First-principles data

crystal & space group & system & method & remark & result \\
\hline
Si(100)-(2×1), with one H on each dimer atom & - & Cl atom (in ClMoO2; bonded to Mo) of the adsorbed product of the step Si-H* + MoO2Cl2 → Si-MoO2Cl* + HCl, coverage 0.85 per nm² & r2SCAN on r2SCAN+rVV10 geometries & the product may have lower forms; less sure, as electrons probably drifted into a level that the hole pulls down & net Bader charge of the core-ionized chlorine atom, core-hole charge included 0.09 e; adsorbate Bader electron gain in the core-hole state (overstates charge transfer) 0.44 \\
gas-phase dissociative ionization e⁻ + RhCp(chd) → Rh(chd) + Cp⁺ + 2 e⁻ & - & chd: 1,3-cyclohexadiene & PBE0-D3(BJ)//ωB97X-D3(BJ) & not checked against measurements & thermodynamic energy threshold E_thr at 0 K 12.71 eV \\
gas-phase dissociative electron attachment e⁻ + Rh(MeCp)(CO)2 → Rh(CO)2⁻ + MeCp & - & - & B2GP-PLYP-D3(BJ)//ωB97X-D3(BJ) & not checked against measurements & thermodynamic energy threshold E_thr at 0 K 1.56 eV \\
Ge(OH)2⁻ + Cl dissociation channel of electron attachment to an isolated GeCl(OH)2 molecule & - & - & PBE0-D3(BJ)//ωB97X-D3(BJ) & not checked against measurements & thermodynamic energy threshold E_thr at 0 K 1.83 eV \\
acac adsorbed on Al-terminated θ-CuAl2(001) precovered with 10.9 O per nm² & - & 1.83 nm² cell, acac: acetylacetonate & r2SCAN+rVV10//rev-vdW-DF2 & the same calculation in rev-vdW-DF2 missed its lab check on clean surfaces; the surface itself rearranges; the layer rearranges into a higher form than its reference, and a lower one may exist; an adsorbed state may be short-lived; the layer has a lower arrangement that the search missed & formation energy referenced to gas-phase CH4, H2O and H2 2.93 eV \\
Ga–N bond cleavage in Ga(OH)2(H2O)-NHGa(OH)2(H2O) (a cluster model of GaN) by H2SO4 in aqueous solution & - & with 3 extra waters treated explicitly, 1 mol L⁻¹ preassembled etchant, metal first coordinates the incoming group & ωB97M-V/SMD//B3LYP-D4 & this method missed its lab check; the change with temperature is unreliable; the metal has fewer neighbors than in many solids, so may react far more easily than its film; the metal may hold too few waters; ωB97M-V's barriers on metals are below measured ones; forms with a further bridge, which can be much lower, were left out & Δ‡G at 80 °C (greatest increase from the reactants or any preceding local minimum) 64.3 kJ mol⁻¹; log10 of the pseudo-first-order Eyring rate constant per bond in s⁻¹ at 80 °C and 1 mol/L preassociated etchant 3.4; Δ‡G at 160 °C (greatest increase from the reactants or any preceding local minimum) 63.6 kJ mol⁻¹; log10 of the pseudo-first-order Eyring rate constant per bond in s⁻¹ at 160 °C and 1 mol/L preassociated etchant 5.3 \\
NH* + O* → OH* + N* on Mo(111) & - & - & RPBE//rev-vdW-DF2 & not checked against measurements & surface reaction energy ΔE, each adsorbate in its own cell 0.00 eV \\
dissociative electron ionisation of an isolated YH2(NH2) molecule into YH2⁺, neutral NH2 and 2 outgoing electrons & - & - & CCSD(T)//ωB97X-D3(BJ) & not checked against measurements & thermodynamic energy threshold E_thr at 0 K 10.61 eV \\
(Y, Cl) co-doped rutile TiO2 with 1 Y replacing Ti and 1 Cl replacing O in 8 formula units & - & space group Cm, lowest-energy configuration sampled, fully relaxed at zero pressure & r2SCAN+rVV10 & not checked against measurements; its symmetry isn't settled & effective coordination number of Y 5.9; maximum Y displacement from the ideal position 0.14 Å; maximum O displacement from the ideal position 0.33 Å; maximum Cl displacement from the ideal position 0.05 Å \\
CCHCHCHCCH2CH2CO adsorbed on the Rh(211) surface & - & - & rev-vdW-DF2 & - & closest C(ads)–Rh(surf) contact 1.96 Å; closest O(ads)–Rh(surf) contact 2.13 Å; length of the longest C-C bond within the adsorbed species 1.53 Å; d(C–O) in the adsorbate 1.25 Å \\
isolated Ti atom on substrate-free 1H-MoS2 single layer with a same-side S vacancy pair on nearest-neighbour sites of the upper face & - & - & HSE06+rVV10 on r2SCAN+rVV10 geometries & not checked against measurements; from below, a trap on the path costs more to leave & through-sheet diffusion barrier from above, starting at the landing site 3.07 eV; Eb(bottom→top) through the sheet, referenced to the landing site 1.61 eV \\
trimolybdenum silicide & Pm-3n & H trapped at a vacancy of Si, H coordinated by 3 Mo & r²SCAN & not checked against measurements & ZPE-uncorrected E_bind(H_i–vacancy) with attraction taken as positive 1.36 eV; interstitial H–vacancy binding energy including zero-point energy (positive = attractive) 1.47 eV \\
gaseous IBr & - & name: iodine monobromide & binary-encounter-Bethe (BEB) theory on Hartree-Fock orbitals with an ωB97M-V threshold & not checked against measurements & maximum total EI cross section 9.35 Å²; electron energy E_max at peak ionization cross section 57 eV \\
a-InGaZnO4 & - & O atom (neighbours Zn at 1.97 Å (which has 4 O), Ga at 1.99 Å (5 O), In at 2.13 Å (5 O), Zn at 2.16 Å (5 O)), quenched sample no. 2, free of defects & LAK ΔSCF on r2SCAN geometries & not checked against measurements; a learned potential made the glass & O 1s core-level shift (CLS) from the mean O binding energy in the pristine film -0.10 eV \\
cuprous oxide & Pn-3m, #224 & Er incorporated on the Cu sublattice & HSE & a further charge may be stable & most positive stable charge state 2 e; lower limit of the stable charge states 0.00 e \\
SrF2(111) & - & reaction Sr(Me2amd)* + F* + H(Me2amd)(g) → Sr(Me2amd)2* + HF(g) (Me2amd = N,N'-dimethylacetamidinate) at a top Sr atom (originally bonded to 7 F), 1.29 nm² cell & RPBE//r2SCAN+rVV10 & not checked against measurements & energy change on ligand uptake 2.12 eV \\